Calculated properties

SrGaAlSe4 [No. 125], (101) surface plane, 4.8-Å-thick slab; DFT-PBEsol; ionization potential: 5.56 eV
CaAl2O4 [P21/m], (010) surface, 3.8 Å film; DFT-PBEsol; ionization potential: 5.46 eV
ScCuSe2, (110) thin film, thickness ≈ 11 Å, indices referred to the ordered cell; DFT-r2SCAN; ionization potential: 5.30 eV
B5PAs3Sb [No. 160], (11-20) surface plane, 6.8-Å-thick slab; DFT-r2SCAN; ionization potential: 5.38 eV
TiSn2S6 [No. 162], 2D form, layer number N = 1; HSE06+D3; ionization potential: 7.39 eV
Ba4Bi2S [No. 12], (110) surface plane, 8.9-Å-thick slab; WC; ionization potential: 2.86 eV
In2Ga2P3As [Cm], (010) surface, 4.0 Å film; DFT-HSE06; ionization potential: 6.05 eV
MgCd2S2Te [No. 156], (11-20) surface plane, 10.6-Å-thick slab; DFT-PBEsol; ionization potential: 5.37 eV
iridium tetrafluoride (IrF4) [No. 43], (100) surface plane, 9.4-Å-thick slab; HISS; ionization potential: 7.47 eV
MgZn4S4Te [No. 160], (11-20) surface plane, 5.9-Å-thick slab; DFT-HSE06; ionization potential: 6.14 eV
Li2YO6I [No. 148], (11-20) surface plane, 5.1-Å-thick slab; DFT-HSE06; ionization potential: 7.16 eV
Mg2Cd3S5 [No. 44], (010) surface plane, 10.2-Å-thick slab; DFT-r2SCAN; ionization potential: 6.11 eV
SrCuInSe3 [No. 11], (010) surface plane, 8.1-Å-thick slab; DFT-HSE06; ionization potential: 5.73 eV
Sc2Zn2O5 [No. 164], (10-10) surface plane, 11.0-Å-thick slab; DFT-PBEsol; ionization potential: 5.73 eV
Zr2TiS3Se3, Sn_Zr (next to 3 S and 3 Se) in a sheet, substitution level 1/6; DFT-r2SCAN; ionization potential: 6.12 eV
Sn3S4Se2, neutral S-on-Se antisite in a sheet, 36-atom cell; DFT-r2SCAN (remark: doubtful); ionization potential: 6.69 eV
Ge2O3, 2D form; DFT-PBEsol; ionization potential: 5.93 eV
MgGeF4 [No. 1], 2D form, 2-layer; DFT-HSE06; ionization potential: 7.43 eV
InGa5TeSe5 [No. 8], 2D form, layer number N = 1; PBEsol+D3 (remark: doubtful); ionization potential: 5.41 eV
Pt3NiO8, V_Pt (q = 0) in a sheet, 36-site supercell; AM05; ionization potential: 7.22 eV
NbVO5 [No. 11], (010) surface plane, 7.4-Å-thick slab; HISS; ionization potential: 8.67 eV
lanthanum cobalt manganite (La2CoMnO6) [No. 148], (11-20) surface plane, 5.5-Å-thick slab; DFT-HSE06; ionization potential: 6.45 eV
wolframite-type GaTaO4 [P2/c], (010) surface, 11.2 Å film; SOGGA; ionization potential: 7.39 eV
InAl2B2As5 [No. 8], (010) surface plane, 5.6-Å-thick slab; DFT-r2SCAN; ionization potential: 5.29 eV